Computed values

At the ωB97X-D3(BJ) level, the transition state of the gas-phase ligand metathesis of TiI4 with BCl3 yielding TiClI3 and BCl2I (singlet path, step 2 of 2) shows a B–I distance (bond formed in the reaction) of 2.18 angstrom and a Mayer bond order of the new B–I bond made by the reaction of 1.02.

According to ωB97X-D3(BJ), an intermediate in the gas-phase exchange of ligands between HfI$_4$ and BH$_3$ to give HfHI$_3$ and BH$_2$I (singlet spin state, old bonds retained alongside the new) has a B–I distance (bond formed in the reaction) of 2.27 angstrom and a Mayer bond order of the new B–I bond made by the reaction of 0.81.